Simulation summary

C1 Hf2 Hg1 (Cmcm) by PET-OMAD-S (machine-learned potential) -> bulk modulus B 134 GPa
scandium bismuthide (P213) by PET-OMAD-S (machine-learned potential) -> bulk modulus B 67 GPa
Al5 Cu3 Ni1 Pt1 (P4mm) by MACE-MPA-0 (machine-learned potential) -> bulk modulus B 144 GPa
Fe2 Ru9 Zn1 (P4/mmm) by PET-OMat-S (machine-learned potential) -> bulk modulus B 231 GPa
Al3 Mo1 Ru4 (P4/mmm) by HISS -> bulk modulus B 267 GPa
PbGeS2 (P4/mmm) by PET-OMat-S (machine-learned potential) -> bulk modulus B 63 GPa
Ag3 Pt1 (Pm-3m) by vdW-DF-cx -> bulk modulus B 143 GPa
Mo3 Nb1 S7 Se1 (P3m1) by r2SCAN+D3(BJ) -> bulk modulus B 58 GPa
Ge1 Ni8 (I4/mmm) by SevenNet-l3i5 (machine-learned potential) -> bulk modulus B 197 GPa
Al4 Cu1 Ge2 Lu1 (R-3m) by PBEsol -> bulk modulus B 89 GPa
Br5 Cl1 Cs2 Zr1 (I4mm) by PET-OMat-S (machine-learned potential) -> bulk modulus B 7 GPa
Al1 Cu2 In1 O4 (R-3m), keeping the Cu2InGaO4 lattice by HSE06 -> bulk modulus B 131 GPa